At the HSE06 on r²SCAN+rVV10 geometries level, N in place of O at the 180° domain wall on (100) in polar orthorhombic (Pca21) Hf0.5Zr0.5O2 (with the tetragonal pattern kept and the polar layers in register, cations ordered in planes that alternate along c, charge -1, defect at (0.25, 0.25, 0.25) of the non-polar parent's cell, 4-fold O site, one defect per 51 Å² of wall) (remark: not checked against measurements; uncorrected for its images' field, which can attract the wall) shows a size of its energy difference between the two domains of 0.015 eV.

According to r²SCAN on r²SCAN+rVV10 geometries, Y_Hf–V_O pair at the 180° (100) DW in polar o-phase HfO2 (Pca2_1) (with the tetragonal pattern reversed and the polar layers in register, charge +1, defect at (0, 0, 0) and (-0.25, -0.25, 0.25) of the non-polar parent's cell, 3-fold O site, one defect per 51 Å² of wall) (remark: not checked against measurements; uncorrected for its images' field, which can attract the wall) has a size of its energy difference between the two domains of 0.001 eV.

At the r²SCAN+rVV10 level, a vacancy of O at the 180° domain wall on (010) in polar orthorhombic (Pca21) HfO2 (with the tetragonal pattern kept and the polar layers in register, charge +1, defect at (0.25, 0.75, 0.25) of the non-polar parent's cell, 3-fold O site, one defect per 53 Å² of wall) (remark: not checked against measurements; uncorrected for its images' field, which can attract the wall) shows a size of its energy difference between the two domains of 0.006 eV.

At the PBEsol on r²SCAN+rVV10 geometries level, La_Hf–V_O pair at the 180° (100) DW in polar o-phase HfO2 (Pca2_1) (with the tetragonal pattern kept and the polar layers in register, charge +1, defect at (0, 0, 0) and (0.25, -0.25, -0.25) of the non-polar parent's cell, 3-fold O site, one defect per 51 Å² of wall) (remark: not checked against measurements; uncorrected for its images' field, which can attract the wall) shows a size of its energy difference between the two domains of 0.786 eV.

At the r²SCAN on r²SCAN+rVV10 geometries level, Y in place of Hf paired with a vacancy of O at the 180° domain wall on (010) in polar orthorhombic (Pca21) Hf0.5Zr0.5O2 (with the tetragonal pattern kept and the polar layers in register, cations ordered in planes that alternate along c, charge +1, defect at (0, 0, 0) and (0.25, -0.25, 0.25) of the non-polar parent's cell, 3-fold O site, one defect per 53 Å² of wall) (remark: not checked against measurements; uncorrected for its images' field, which can attract the wall) shows a size of its energy difference between the two domains of 0.063 eV.

At the PBEsol on r²SCAN+rVV10 geometries level, an interstitial O at the 180° domain wall on (010) in polar orthorhombic (Pca21) Hf0.5Zr0.5O2 (with the tetragonal pattern kept and the polar layers in register, cations ordered in planes that alternate along c, charge -2, defect at (0, 0, 0.5) of the non-polar parent's cell, one defect per 53 Å² of wall) (remark: not checked against measurements; the defect partly reverses its neighbours; the defect changes its form as the wall passes; uncorrected for its images' field, which can attract the wall) shows a size of its energy difference between the two domains of 0.000 eV.

According to HSE06 on r²SCAN+rVV10 geometries, polar orthorhombic Pca2₁ HfO2 with a proton bound to O at the 180° domain wall on (100) (with the tetragonal pattern kept and the polar layers in register, charge +1, defect at (0.25, 0.75, 0.25) of the non-polar parent's cell, 3-fold O site, one defect per 51 Å² of wall) (remark: not checked against measurements; uncorrected for its images' field, which can attract the wall) has a size of its energy difference between the two domains of 0.007 eV.

At the LDA on r²SCAN+rVV10 geometries level, Si in place of Hf at the 180° domain wall on (010) in polar orthorhombic (Pca21) HfO2 (with the tetragonal pattern kept and the polar layers in register, at -1% biaxial strain across the polar axis, charge 0, defect at (0, 0, 0) of the non-polar parent's cell, one defect per 53 Å² of wall) (remark: not checked against measurements) shows a size of its energy difference between the two domains of 0.000 eV.

At the HSE06 on r²SCAN+rVV10 geometries level, Al in place of Hf at the 180° domain wall on (100) in polar orthorhombic (Pca21) HfO2 (with the tetragonal pattern kept and the polar layers in register, charge -1, defect at (0, 0, 0) of the non-polar parent's cell, one defect per 51 Å² of wall) (remark: not checked against measurements; uncorrected for its images' field, which can attract the wall) shows a size of its energy difference between the two domains of 0.011 eV.

According to HSE06 on r²SCAN+rVV10 geometries, Zr(Hf) substitutional point defect at the 180° domain wall with (100) wall plane in FE orthorhombic Pca2_1 HfO2 (with the tetragonal pattern kept and the polar layers in register, charge 0, defect at (0.5, 0, 0.5) of the non-polar parent's cell, one defect per 51 Å² of wall) (remark: not checked against measurements) has a size of its energy difference between the two domains of 0.000 eV.

According to PBEsol on r²SCAN+rVV10 geometries, substitutional Gd on the Hf site at the 90° head-to-tail (011) domain wall of orthorhombic Pca2_1 HfO2 (a twin that exchanges b and c, by the operation (a,c,b), charge -1, defect at (0, 0, 0) of the non-polar parent's cell, one defect per 74 Å² of wall) (remark: not checked against measurements; the periodic cell distorts the wall's potential step; uncorrected for its images' field, which can attract the wall) has a size of its energy difference between the two domains of 0.001 eV.

At the r²SCAN+rVV10 level, La_Hf–V_O pair at the 180° (010) DW in polar o-phase Hf0.5Zr0.5O2 (Pca2_1) (with the tetragonal pattern reversed and the polar layers in register, which is locally Pbca, cations ordered in planes that alternate along c, charge +1, defect at (0, 0, 0) and (-0.25, -0.25, 0.25) of the non-polar parent's cell, 3-fold O site, one defect per 53 Å² of wall) (remark: not checked against measurements; uncorrected for its images' field, which can attract the wall; the defect changes its form as the wall passes) shows a size of its energy difference between the two domains of 0.000 eV.

According to r²SCAN on r²SCAN+rVV10 geometries, Sr_Hf–V_O pair at the 180° (100) DW in polar o-phase HfO2 (Pca2_1) (with the tetragonal pattern reversed and the polar layers in register, charge 0, defect at (0, 0, 0) and (0.25, -0.25, 0.25) of the non-polar parent's cell, 3-fold O site, one defect per 51 Å² of wall) (remark: not checked against measurements) has a size of its energy difference between the two domains of 0.011 eV.

According to r²SCAN+rVV10, Y_Zr–V_O pair at the 180° (100) DW in polar o-phase ZrO2 (Pca2_1) (with the tetragonal pattern reversed and the polar layers in register, charge +1, defect at (0, 0, 0) and (0.25, -0.25, -0.25) of the non-polar parent's cell, 3-fold O site, one defect per 51 Å² of wall) (remark: not checked against measurements; uncorrected for its images' field, which can attract the wall) has a size of its energy difference between the two domains of 0.101 eV.

At the r²SCAN on r²SCAN+rVV10 geometries level, Si in place of Zr at the 180° domain wall on (100) in polar orthorhombic (Pca21) ZrO2 (with the tetragonal pattern kept and the polar layers in register, charge 0, defect at (0, 0, 0) of the non-polar parent's cell, one defect per 51 Å² of wall) (remark: not checked against measurements; the defect partly reverses its neighbours; the two domains differ here, though by symmetry they shouldn't) shows a size of its energy difference between the two domains of 0.396 eV.

According to r²SCAN+rVV10, Li-site Ta at the (11-20) 180° domain boundary in R3c LiNbO3 (the Y wall, charge +4, defect at (0.25, 0.25, 0.25) of the non-polar parent's rhombohedral cell, one defect per 82 Å² of wall) (remark: not checked against measurements; uncorrected for its images' field, which can attract the wall) has a size of its energy difference between the two domains of 0.001 eV.